| Compound | Space group | Case | Theory | Remark | Result |
|---|---|---|---|---|---|
| NbSi2 | P6_222 | freestanding 1.1 nm (0001) film, 5 atomic layers, 300 K, current along [10-10] | r2SCAN | not checked against measurements | ballistic electrical conductance per unit transverse length 7.67 G₀/nm; conductance per unit cross-section in the ballistic limit 0.541 ×10¹⁵ S/m²; ballistic conductance per unit area relative to bulk 1.57; fraction of bulk conductivity at the same constant scattering time 1.03 |
| W | Im-3m | freestanding 1.12 nm (110) film, 5 atomic layers, with 7 O atoms/nm² adsorbed in an ordered layer on the top face, 300 K, current along [1-1-1] | PBEsol + non-self-consistent spin-orbit coupling on rescaled r²SCAN geometries | not checked against measurements | ballistic electrical conductance per unit transverse length 11.8 G₀/nm; conductance per unit cross-section in the ballistic limit 0.821 ×10¹⁵ S/m²; ballistic conductance per unit area relative to bulk 0.945; fraction of bulk conductivity at the same constant scattering time 0.620; fraction of the adsorbate-free film's ballistic conductance along the same lattice direction 0.732 |
| AsNb | I4_1md | freestanding 1.81 nm (112) film, 16 atomic layers, unlike faces with the top one Nb-terminated, 300 K, current along [11-1] | PBEsol on rescaled r²SCAN geometries | not checked against measurements; functionals differ widely on its moments | conductance per unit width in the ballistic limit (Fermi energy shifted by -0.2 eV) 2.65 G₀/nm; conductance per unit width in the ballistic limit (Fermi energy shifted by -0.1 eV) 3.65 G₀/nm; conductance per unit width in the ballistic limit (Fermi energy shifted by +0.1 eV) 3.56 G₀/nm; conductance per unit width in the ballistic limit (Fermi energy shifted by +0.2 eV) 4.51 G₀/nm |
| Mo | Im-3m | freestanding 2.9 nm (110) film, 13 atomic layers, with 7.1 F atoms/nm² adsorbed in an ordered layer on the top face, 300 K, current along [1-1-1] | RPBE on rescaled r²SCAN geometries | not checked against measurements | conductance per unit width in the ballistic limit (Fermi energy shifted by -0.2 eV) 38.5 G₀/nm; conductance per unit width in the ballistic limit (Fermi energy shifted by -0.1 eV) 39.2 G₀/nm; conductance per unit width in the ballistic limit (Fermi energy shifted by +0.1 eV) 40.7 G₀/nm; conductance per unit width in the ballistic limit (Fermi energy shifted by +0.2 eV) 43.4 G₀/nm |
| CTa | Fm-3m | freestanding 1.11 nm (110) film, 7 atomic layers, 300 K, current along [001] | PBEsol + non-self-consistent spin-orbit coupling on rescaled r²SCAN geometries | not checked against measurements | conductance per unit width in the ballistic limit (Fermi energy shifted by -0.2 eV) 10.2 G₀/nm; conductance per unit width in the ballistic limit (Fermi energy shifted by -0.1 eV) 9.85 G₀/nm; conductance per unit width in the ballistic limit (Fermi energy shifted by +0.1 eV) 10.5 G₀/nm; conductance per unit width in the ballistic limit (Fermi energy shifted by +0.2 eV) 10.7 G₀/nm |
| Cu | Fm-3m | free-standing 1.24 nm thick (111) film, 6 atomic layers, with 9 Cl atoms/nm² adsorbed in an ordered layer on the top face, 300 K, current along [10-1] | r2SCAN | not checked against measurements; the adsorbed atoms are so close that they probably repel and overlap | conductance per unit width in the ballistic limit (Fermi energy shifted by -0.2 eV) 15.7 G₀/nm; conductance per unit width in the ballistic limit (Fermi energy shifted by -0.1 eV) 16.4 G₀/nm; conductance per unit width in the ballistic limit (Fermi energy shifted by +0.1 eV) 15.8 G₀/nm; conductance per unit width in the ballistic limit (Fermi energy shifted by +0.2 eV) 15.1 G₀/nm |
| Nb3Al | Pm-3n | free-standing 0.64 nm thick (111) film, 9 atomic layers, both faces Al-terminated, 300 K, current along [10-1] | PBEsol on rescaled r²SCAN geometries | not checked against measurements | ballistic electrical conductance per unit transverse length 3.62 G₀/nm; conductance per unit cross-section in the ballistic limit 0.443 ×10¹⁵ S/m²; ballistic conductance per unit area relative to bulk 0.446; fraction of bulk conductivity at the same constant scattering time 0.342 |
| Al3Pd2 | P-3m1 | freestanding 0.84 nm (11-20) film, 4 atomic layers, 300 K, current along [1-100] | RPBE on rescaled r²SCAN geometries | not checked against measurements | conductance per unit width in the ballistic limit (Fermi energy shifted by -0.2 eV) 6.84 G₀/nm; conductance per unit width in the ballistic limit (Fermi energy shifted by -0.1 eV) 6.64 G₀/nm; conductance per unit width in the ballistic limit (Fermi energy shifted by +0.1 eV) 6.75 G₀/nm; conductance per unit width in the ballistic limit (Fermi energy shifted by +0.2 eV) 6.73 G₀/nm |
| Mo3Si | Pm-3n | freestanding 1.12 nm (110) film, 13 atomic layers, both faces Si-terminated, 300 K, current along [001] | RPBE on rescaled r²SCAN geometries | not checked against measurements | conductance per unit width in the ballistic limit (Fermi energy shifted by -0.2 eV) 7.15 G₀/nm; conductance per unit width in the ballistic limit (Fermi energy shifted by -0.1 eV) 6.72 G₀/nm; conductance per unit width in the ballistic limit (Fermi energy shifted by +0.1 eV) 9.29 G₀/nm; conductance per unit width in the ballistic limit (Fermi energy shifted by +0.2 eV) 9.72 G₀/nm |
| Al3Ti | I4/mmm | freestanding 1.13 nm (101) film, D022 structure, 13 atomic layers, both faces Al-terminated and cut 0.87 Å above the next Al layer, 300 K, current along [1-1-1] | PBEsol on rescaled r²SCAN geometries | not checked against measurements | ballistic electrical conductance per unit transverse length 5.35 G₀/nm; conductance per unit cross-section in the ballistic limit 0.366 ×10¹⁵ S/m²; ballistic conductance per unit area relative to bulk 0.712; fraction of bulk conductivity at the same constant scattering time 0.535 |
| Si2Ta | P6_222 | freestanding 1.2 nm (10-10) film, 17 atomic layers, both faces Si-terminated and cut 0.66 Å above the next Si layer, 300 K, current along [1-210] | RPBE on rescaled r²SCAN geometries | not checked against measurements | conductance per unit width in the ballistic limit (Fermi energy shifted by -0.2 eV) 3.69 G₀/nm; conductance per unit width in the ballistic limit (Fermi energy shifted by -0.1 eV) 3.64 G₀/nm; conductance per unit width in the ballistic limit (Fermi energy shifted by +0.1 eV) 4.53 G₀/nm; conductance per unit width in the ballistic limit (Fermi energy shifted by +0.2 eV) 3.96 G₀/nm |
| Al3Zr | I4/mmm | free-standing 5.38 nm thick (001) film, D023 structure, 37 atomic layers, both faces Al-terminated and cut 2.14 Å above the next Al/Zr layer, 300 K, current along [110] | PBEsol on rescaled r²SCAN geometries | not checked against measurements | ballistic electrical conductance per unit transverse length 30.1 G₀/nm; conductance per unit cross-section in the ballistic limit 0.435 ×10¹⁵ S/m²; ballistic conductance per unit area relative to bulk 1.00; fraction of bulk conductivity at the same constant scattering time 0.937 |
| Au | Fm-3m | freestanding 0.71 nm (111) film, 3 atomic layers, with 6.8 F atoms/nm² adsorbed in an ordered layer on the top face, 300 K, current along [10-1] | PBEsol + non-self-consistent spin-orbit coupling on rescaled r²SCAN geometries | not checked against measurements | conductance per unit width in the ballistic limit (Fermi energy shifted by -0.2 eV) 5.29 G₀/nm; conductance per unit width in the ballistic limit (Fermi energy shifted by -0.1 eV) 5.46 G₀/nm; conductance per unit width in the ballistic limit (Fermi energy shifted by +0.1 eV) 5.70 G₀/nm; conductance per unit width in the ballistic limit (Fermi energy shifted by +0.2 eV) 5.79 G₀/nm |
| RuSi | Pm-3m | freestanding 2.27 nm (110) film, 11 atomic layers, 300 K, current along [001] | PBEsol on rescaled r²SCAN geometries | not checked against measurements | ballistic electrical conductance per unit transverse length 18.4 G₀/nm; conductance per unit cross-section in the ballistic limit 0.631 ×10¹⁵ S/m²; ballistic conductance per unit area relative to bulk 1.39; fraction of bulk conductivity at the same constant scattering time 1.08 |
| Al2Au | Fm-3m | freestanding 3.12 nm (111) film, 27 atomic layers, both faces Al-terminated and cut 0.87 Å above the next Au layer, 300 K, current along [10-1] | r2SCAN | not checked against measurements | conductance per unit width in the ballistic limit (Fermi energy shifted by -0.2 eV) 23.6 G₀/nm; conductance per unit width in the ballistic limit (Fermi energy shifted by -0.1 eV) 22.1 G₀/nm; conductance per unit width in the ballistic limit (Fermi energy shifted by +0.1 eV) 23.2 G₀/nm; conductance per unit width in the ballistic limit (Fermi energy shifted by +0.2 eV) 21.4 G₀/nm |
| Al2Sc | Fd-3m | free-standing 1.09 nm thick (111) film, 9 atomic layers, both faces Al-terminated and cut 1.64 Å above the next Sc layer, 300 K, current along [10-1] | RPBE on rescaled r²SCAN geometries | not checked against measurements | conductance per unit width in the ballistic limit (Fermi energy shifted by -0.2 eV) 8.49 G₀/nm; conductance per unit width in the ballistic limit (Fermi energy shifted by -0.1 eV) 7.54 G₀/nm; conductance per unit width in the ballistic limit (Fermi energy shifted by +0.1 eV) 6.42 G₀/nm; conductance per unit width in the ballistic limit (Fermi energy shifted by +0.2 eV) 4.91 G₀/nm |
| WSi2 | I4/mmm | free-standing 1.14 nm thick (110) film, 5 atomic layers, with 5.6 N atoms/nm² adsorbed in an ordered layer on the top face, 300 K, current along [1-10] | RPBE on rescaled r²SCAN geometries | not checked against measurements | conductance per unit width in the ballistic limit (Fermi energy shifted by -0.2 eV) 6.26 G₀/nm; conductance per unit width in the ballistic limit (Fermi energy shifted by -0.1 eV) 5.88 G₀/nm; conductance per unit width in the ballistic limit (Fermi energy shifted by +0.1 eV) 6.29 G₀/nm; conductance per unit width in the ballistic limit (Fermi energy shifted by +0.2 eV) 5.37 G₀/nm |
| Al3Hf | I4/mmm | freestanding 1.99 nm (001) film, D022 structure, 9 atomic layers, both faces Al-terminated, 300 K, current along [010] | r2SCAN | not checked against measurements | conductance per unit width in the ballistic limit (Fermi energy shifted by -0.2 eV) 9.99 G₀/nm; conductance per unit width in the ballistic limit (Fermi energy shifted by -0.1 eV) 9.88 G₀/nm; conductance per unit width in the ballistic limit (Fermi energy shifted by +0.1 eV) 10.5 G₀/nm; conductance per unit width in the ballistic limit (Fermi energy shifted by +0.2 eV) 10.8 G₀/nm |